First-principles data

| formula | case | method | remark | initial-state O 1s core-level shift (CLS) from the mean O binding energy in the defect-free film [eV] | ΔEB(O 1s, initial state) with respect to the same site in the defect-free cell [eV] |
|---|---|---|---|---|---|
| reduced-density amorphous InGaZnO₄ (ρ = 4.75 g cm⁻³) | O atom (bonded to 2 In, 1 Ga and 1 Zn; 2.44 Å from the defect) at an O vacancy (charge 0; the missing O was bonded to 3 In; nearest metals In at 1.9 Å, In at 2.1 Å, In at 2.4 Å, Ga at 3.3 Å and Ga at 3.6 Å) | r²SCAN | not checked against measurements; a learned potential made the glass; with the core hole its sign may differ | 0.33 | 0.47 |